When B8C4Se3S in C2 is calculated with HSE06 hybrid DFT, the computed band gap is 1.72 eV.

We ran r2SCAN meta-GGA on neutral boron at an interstitial site in WTa₆C₇ in P-1, no. 2 (42 atoms per supercell) and found that its maximum displacement of a host atom from its unrelaxed position is 0.547 angstrom.

We ran HSEsol on Ti₄C₃Bi in R-3m, no. 166 (remark: doubtful: the average over energy may be far from the value at the Fermi level itself, and can even change the other way) and found that its electronic density of states near the Fermi level (within about 0.4 eV) is 0.471 states/eV per atom.

When a (100)-oriented film of Cu₇Ag (slab thickness of about 7 Å) is calculated with DFT-LDA (remark: doubtful), the work function φ is 4.82 eV.

When GaPd₂Ti₂Sb in I-42d, no. 122 is calculated with HSE06 hybrid DFT, the electron band mass is 0.78 m0.

When ZnAg₄Sc₅ in P4/mmm, no. 123 is calculated with SOGGA, the electronic density of states near the Fermi level (within about 0.2 eV) is 0.835 states/eV per atom.

We ran SevenNet-0 (machine-learned potential) on ScCaSb in I4/mmm, no. 139 and found that its E_f is -0.89 eV per atom.

When Sr substituting for Cs in Cs2PdH2 in I4/mmm (1 in 10) is calculated with SCAN+rVV10, the computed largest energy gap near the Fermi level is 1.493 eV and the computed E_gap (HOMO-LUMO) is 0.000 eV.

We ran r2SCAN meta-GGA on Na2CdGeO4 in I-4 and found that its directionally averaged hole effective mass (harmonic mean) is 2.926 m0, its Voigt–Reuss–Hill shear modulus is 21.37 GPa, its isotropic Young's modulus in the Voigt–Reuss–Hill (VRH) scheme is 58.22 GPa, its elastic stiffness c11 is 103.3 GPa and its elastic stiffness c12 is 51.84 GPa.

When ZrPdSi in P-62m is calculated with r2SCAN meta-GGA, the E_f is -1.00 eV per atom.

When C substituting for O (3-fold site) in GdTaO4 in P2/c (12.5% C) is calculated with PBE0-1/3, the computed E_gap (HOMO-LUMO) is 3.659 eV, the total spin moment ms of the cell is 16 Bohr magnetons and the highest spin moment of any atom is 6.976 Bohr magnetons.

We ran vdW-DF3-opt1 on the (010) surface of Sc6Au5Ga in Cmmm (7.1 Å film) (remark: doubtful: it includes the strain energy of another functional's geometry) and found that its surface energy is 1.33 J/m^2.

When a (1 0 0)-oriented HgC₄N₂H₄Br₂ surface in C2/m, no. 12 (11.9 Å thick film) is calculated with r2SCAN meta-GGA, the surface energy is 0.06 J/m^2.

When a (10-10)-oriented film of Ni₅Mn (~7 Å slab cut parallel to the {11-20} planes of the hexagonal parent structure) is calculated with DFT (PBEsol), the lattice parameter along the a axis is 4.023 angstrom, the b is 4.283 angstrom, the mean NN distance is 2.406 angstrom and the vertical distance between the top and bottom atoms is 6.058 angstrom.

We ran r²SCAN+D3(BJ) on an isolated sheet of NbOBr₂ in C2, no. 5 (1L) and found that its computed direct gap Eg,dir is 1.343 eV.

When a (100)-oriented film of SnPb₂S₃ (~8 Å thick ({110} of the parent cubic lattice), outermost Pb replaced by Zn) is calculated with LDA+U, the electron affinity χ is 4.55 eV.